Calculated properties

crystal	symmetry	case	theory	result
MgTi2C	R-3m	-	TM	density of states within about 0.2 eV of the Fermi energy 0.556 states/eV per atom; average band velocity magnitude at EF 2.676 10⁵ m/s
MgMnAu2	-	(110) slab, thickness ≈ 9 Å	HSE03	density of states within about 0.2 eV of the Fermi energy 0.376 states/eV per atom; electron spin polarization in an energy window around EF -12.32 %; max. atomic spin moment ms 4.560 μB
ordered Hf0.5Zr0.5TaSi	-	(100) slab, thickness of about 8 Å, with substitution of the outermost Ta by Ti	vdW-DF-cx	density of states within about 0.2 eV of the Fermi energy 1.023 states/eV per atom
SrPd2Si2	-	(100) slab, thickness of about 8 Å, with substitution of the outermost Pd by Cu	DFT (r2SCAN)	density of states within about 0.2 eV of the Fermi energy 0.550 states/eV per atom
Sc3Ir2Ga4	C2/m	-	vdW-DF-cx	density of states within about 0.2 eV of the Fermi energy 0.497 states/eV per atom
D022 MoNi3 (100) surface	-	t_film = 7.1 Å	vdW-DF3-opt2	density of states within about 0.2 eV of the Fermi energy 0.891 states/eV per atom
Fe3Co2Pt	P-3m1	(10-10) surface, 14.0 Å film	DFT-PBEsol	density of states within about 0.2 eV of the Fermi energy 0.815 states/eV per atom; electron spin polarization in an energy window around EF -57.69 %
WPt4Cu3 (100) surface	I4/mmm	t_film = 3.9 Å	DFT (LDA)	density of states within about 0.2 eV of the Fermi energy 0.811 states/eV per atom
WIrRh (010) surface	P21/m	t_film = 6.5 Å	mBEEF	density of states within about 0.2 eV of the Fermi energy 1.155 states/eV per atom
Ba3Sr2Pd (100) surface	Immm	t_film = 8.7 Å	MS-PBEl	density of states within about 0.2 eV of the Fermi energy 1.014 states/eV per atom
ScNbP	Pnma	(010) surface, 7.1 Å film	vdW-DF3-opt1	density of states within about 0.2 eV of the Fermi energy 0.874 states/eV per atom
Au2Al	-	(001) slab, thickness of about 11 Å, with substitution of the outermost Au by Cu	DFT-PBEsol	density of states within about 0.2 eV of the Fermi energy 0.272 states/eV per atom